Formula, Symmetry, Method, Result
Al₂(SeO₃)₃, "P6₃/m, no. 176", r2SCAN, mean on site force constant (Al) 301 N/m; mean on site force constant (Se) 594 N/m; mean on site force constant (O) 276 N/m
zinc-blende ZnS, F-43m, r2SCAN, mean on site force constant (Zn) 112 N/m; mean on site force constant (S) 158 N/m
InHf₂(PO₄)₃, "R3̄c, no. 167", r2SCAN, mean on site force constant (In) 22 N/m; mean on site force constant (Hf) 407 N/m; mean on site force constant (P) 1015 N/m; mean on site force constant (O) 352 N/m
HfGeO₄, "I4₁/amd, no. 141", r2SCAN, mean on site force constant (Hf) 350 N/m; mean on site force constant (Ge) 613 N/m; mean on site force constant (O) 281 N/m
TaVC₂, "R3̄m, no. 166", r2SCAN, mean on site force constant (Ta) 290 N/m; mean on site force constant (V) 165 N/m; mean on site force constant (C) 264 N/m
CsMnF₄, "P4/n, no. 85", r²SCAN+U, mean on site force constant (Cs) 34 N/m; mean on site force constant (Mn) 413 N/m; mean on site force constant (F) 112 N/m
Ba₂(CO₃)F₂, "Pbcn, no. 60", r2SCAN, mean on site force constant (Ba) 111 N/m; mean on site force constant (C) 864 N/m; mean on site force constant (O) 361 N/m; mean on site force constant (F) 60 N/m
Ba₂N₂I, "C2/c, no. 15", r²SCAN+rVV10, mean on site force constant (Ba) 91 N/m; mean on site force constant (N) 270 N/m; mean on site force constant (I) 45 N/m
cubic SrF₂, "Fm3̄m, no. 225", r2SCAN, mean on site force constant (Sr) 134 N/m; mean on site force constant (F) 75 N/m
Th(AsO4)F, C2/m, r2SCAN, mean on site force constant (Th) 315 N/m; mean on site force constant (As) 800 N/m; mean on site force constant (O) 256 N/m; mean on site force constant (F) 90 N/m
InMoO₄, "C2/c, no. 15", r²SCAN+U, mean on site force constant (In) 205 N/m; mean on site force constant (Mo) 546 N/m; mean on site force constant (O) 219 N/m
LaMoO₄F, "C2/m, no. 12", r2SCAN, mean on site force constant (La) 193 N/m; mean on site force constant (Mo) 990 N/m; mean on site force constant (O) 250 N/m; mean on site force constant (F) 77 N/m
YAlSe₃, "Pm, no. 6", r²SCAN+rVV10, mean on site force constant (Y) 129 N/m; mean on site force constant (Al) 172 N/m; mean on site force constant (Se) 119 N/m
anorpiment (As₂S₃), -, r²SCAN+rVV10, mean on site force constant (As) 183 N/m; mean on site force constant (S) 133 N/m
SrLaAuTe₃, "Pnma, no. 62", r²SCAN+rVV10, mean on site force constant (Sr) 46 N/m; mean on site force constant (La) 97 N/m; mean on site force constant (Au) 43 N/m; mean on site force constant (Te) 81 N/m
BaSrGa₄O₈, "Imm2, no. 44", r2SCAN, mean on site force constant (Ba) 70 N/m; mean on site force constant (Sr) 124 N/m; mean on site force constant (Ga) 386 N/m; mean on site force constant (O) 229 N/m
Mn₃Al₂Si₃, "P1̄, no. 2", r2SCAN, mean on site force constant (Mn) 213 N/m; mean on site force constant (Al) 142 N/m; mean on site force constant (Si) 168 N/m
K₂LiBO₃, "C2, no. 5", r2SCAN, mean on site force constant (K) 50 N/m; mean on site force constant (Li) 93 N/m; mean on site force constant (B) 594 N/m; mean on site force constant (O) 273 N/m
AlCrO3, R-3, r²SCAN+U, mean on site force constant (Al) 314 N/m; mean on site force constant (Cr) 386 N/m; mean on site force constant (O) 278 N/m